First-principles data

Cd$_{2}$Li$_{2}$K$_{2}$Se$_{3}$S (space group C2, no. 5)
functional: DFT-LDA
remark: doubtful: it includes the strain energy of another functional's geometry
E$_{form}$: -1.1 eV per atom

LaRh2Pd4 (space group I4/mmm)
functional: HSE06 hybrid DFT
E$_{form}$: -0.5 eV per atom

CsKMg2Sb2 (space group P4mm)
functional: r2SCAN meta-GGA
E$_{form}$: -0.7 eV per atom

AgCuLa$_{2}$Mg$_{2}$P$_{4}$ (space group Cm, no. 8)
functional: DFT (PBEsol)
E$_{form}$: -0.9 eV per atom

InGaSc$_{4}$N$_{6}$ (indium gallium scandium nitride) (space group Cm, no. 8)
functional: PET-OMat-S (machine-learned potential)
E$_{form}$: -1.2 eV per atom

CsMgBeCl5 (space group P1)
functional: optPBE-vdW
remark: doubtful: it relaxed to a cell whose proportions differ from the given one's by over 8%
E$_{form}$: -2.0 eV per atom

PbPtSeTe (space group Pmn2$_{1}$, no. 31)
functional: optB88-vdW
E$_{form}$: -0.2 eV per atom

intermetallic Co$_{4}$Ni$_{3}$Pt$_{3}$Cu$_{2}$ (space group I4/mmm, no. 139)
functional: r2SCAN+rVV10
E$_{form}$: -0.1 eV per atom

SrHfCuAs$_{2}$ (strontium hafnium copper arsenide) (space group I-4m2, no. 119)
functional: PET-OMat-S (machine-learned potential)
E$_{form}$: -0.7 eV per atom

TaNb$_{2}$P$_{3}$ (tantalum niobium phosphide) (space group Imm2, no. 44)
functional: rev-vdW-DF2
remark: doubtful: it includes the strain energy of another functional's geometry
E$_{form}$: -1.0 eV per atom

AlTlCu$_{2}$Se$_{3}$S (space group P1, no. 1)
functional: r2SCAN meta-GGA
E$_{form}$: -0.5 eV per atom

Ge$_{2}$S$_{3}$Se (space group Cm, no. 8)
functional: optB88-vdW
remark: doubtful: it includes the strain energy of another functional's geometry
E$_{form}$: -0.3 eV per atom